Simulation summary

We ran scalar-relativistic PBE0 on an isolated pair of neutral Ne and Mg atoms (lowest electronic state found, relative to the separate atoms) (remark: not checked against measurements) and found that its pair potential V(r) at r = 0.35 Å is 840.3 eV, its pair potential V(r) at r = 0.4 Å is 593.6 eV, its pair potential V(r) at r = 0.45 Å is 432.0 eV, its pair potential V(r) at r = 0.5 Å is 324.0 eV, its pair potential V(r) at r = 0.6 Å is 199.7 eV and its pair potential V(r) at r = 0.7 Å is 138.0 eV.
When an isolated pair of neutral As and La atoms (lowest electronic state found, relative to the separate atoms) is calculated with scalar-relativistic r²SCAN (remark: not checked against measurements), the pair potential V(r) at r = 0.3 Å is 10814.5 eV, the pair potential V(r) at r = 0.35 Å is 7340.4 eV, the pair potential V(r) at r = 0.4 Å is 5047.9 eV, the pair potential V(r) at r = 0.45 Å is 3551.7 eV, the pair potential V(r) at r = 0.5 Å is 2588.2 eV and the pair potential V(r) at r = 0.6 Å is 1472.6 eV.
When a neutral Co atom interacting with a neutral Os atom in vacuum (lowest electronic state found, relative to the separate atoms) is calculated with scalar-relativistic LDA (remark: not checked against measurements; lacks spin-orbit coupling, which matters here), the pair potential V(r) at r = 1 Å is 131.5 eV, the pair potential V(r) at r = 1.1 Å is 75.48 eV, the pair potential V(r) at r = 1.2 Å is 42.07 eV, the pair potential V(r) at r = 1.3 Å is 22.30 eV, the pair potential V(r) at r = 1.4 Å is 10.74 eV and the pair potential V(r) at r = 1.5 Å is 4.046 eV.
We ran scalar-relativistic LDA on a neutral Be atom interacting with a neutral Mg atom in vacuum (lowest electronic state found, relative to the separate atoms) (remark: not checked against measurements) and found that its pair potential V(r) at r = 1.2 Å is 11.54 eV, its pair potential V(r) at r = 1.3 Å is 9.000 eV, its pair potential V(r) at r = 1.4 Å is 7.046 eV, its pair potential V(r) at r = 1.5 Å is 5.528 eV, its pair potential V(r) at r = 1.6 Å is 4.112 eV and its pair potential V(r) at r = 1.8 Å is 2.232 eV.
We ran scalar-relativistic r²SCAN on a neutral Xe atom interacting with a neutral La atom in vacuum (lowest electronic state found, relative to the separate atoms) (remark: not checked against measurements; r2SCAN's free La atom has a configuration that isn't the lowest in CCSD(T)) and found that its pair potential V(r) at r = 2 Å is 12.72 eV, its pair potential V(r) at r = 2.2 Å is 6.631 eV, its pair potential V(r) at r = 2.4 Å is 3.344 eV, its pair potential V(r) at r = 2.6 Å is 1.615 eV, its pair potential V(r) at r = 2.8 Å is 0.744 eV and its pair potential V(r) at r = 3 Å is 0.321 eV.
We ran scalar-relativistic LDA on a neutral B atom interacting with a neutral Se atom in vacuum (lowest electronic state found, relative to the separate atoms) (remark: not checked against measurements) and found that its pair potential V(r) at r = 0.35 Å is 1011.0 eV, its pair potential V(r) at r = 0.4 Å is 721.6 eV, its pair potential V(r) at r = 0.45 Å is 518.0 eV, its pair potential V(r) at r = 0.5 Å is 377.6 eV, its pair potential V(r) at r = 0.6 Å is 212.1 eV and its pair potential V(r) at r = 0.7 Å is 127.3 eV.
When a neutral Cs atom interacting with a neutral W atom in vacuum (lowest electronic state found, relative to the separate atoms) is calculated with scalar-relativistic CCSD(T) (remark: not checked against measurements), the pair potential V(r) at r = 0.4 Å is 8621.8 eV, the pair potential V(r) at r = 0.8 Å is 814.0 eV, the pair potential V(r) at r = 0.9 Å is 507.7 eV, the pair potential V(r) at r = 1 Å is 326.4 eV and the pair potential V(r) at r = 1.1 Å is 213.3 eV.
When an isolated pair of neutral Ar and Sr atoms (lowest electronic state found, relative to the separate atoms) is calculated with scalar-relativistic ωB97M-V (remark: not checked against measurements), the pair potential V(r) at r = 1.2 Å is 70.08 eV, the pair potential V(r) at r = 1.3 Å is 50.01 eV, the pair potential V(r) at r = 1.4 Å is 35.83 eV, the pair potential V(r) at r = 1.5 Å is 25.83 eV, the pair potential V(r) at r = 1.6 Å is 18.64 eV and the pair potential V(r) at r = 1.8 Å is 9.618 eV.
We ran scalar-relativistic r²SCAN on a neutral Mg atom interacting with a neutral As atom in vacuum (lowest electronic state found, relative to the separate atoms) (remark: not checked against measurements) and found that its pair potential V(r) at r = 0.5 Å is 799.4 eV, its pair potential V(r) at r = 0.6 Å is 470.0 eV, its pair potential V(r) at r = 0.7 Å is 276.1 eV, its pair potential V(r) at r = 0.8 Å is 163.9 eV, its pair potential V(r) at r = 0.9 Å is 101.1 eV and its pair potential V(r) at r = 1 Å is 65.19 eV.
We ran scalar-relativistic CCSD(T) on a neutral S atom interacting with a neutral Lu atom in vacuum (lowest electronic state found, relative to the separate atoms) (remark: not checked against measurements) and found that its pair potential V(r) at r = 1 Å is 122.2 eV, its pair potential V(r) at r = 1.3 Å is 32.09 eV, its pair potential V(r) at r = 1.4 Å is 20.29 eV, its pair potential V(r) at r = 1.5 Å is 12.09 eV, its pair potential V(r) at r = 1.6 Å is 6.086 eV and its pair potential V(r) at r = 1.8 Å is -1.030 eV.
When a neutral As atom interacting with a neutral Bi atom in vacuum (lowest electronic state found, relative to the separate atoms) is calculated with scalar-relativistic r²SCAN (remark: not checked against measurements; lacks spin-orbit coupling, which matters here), the pair potential V(r) at r = 1.1 Å is 150.3 eV, the pair potential V(r) at r = 1.2 Å is 96.75 eV, the pair potential V(r) at r = 1.3 Å is 62.82 eV, the pair potential V(r) at r = 1.4 Å is 40.68 eV, the pair potential V(r) at r = 1.5 Å is 25.90 eV and the pair potential V(r) at r = 1.6 Å is 15.89 eV.
When an isolated pair of neutral Hf and Bi atoms (lowest electronic state found, relative to the separate atoms) is calculated with scalar-relativistic Hartree-Fock (remark: not checked against measurements; lacks spin-orbit coupling, which matters here), the pair potential V(r) at r = 2 Å is 6.963 eV, the pair potential V(r) at r = 2.2 Å is 2.717 eV and the pair potential V(r) at r = 2.4 Å is 1.002 eV.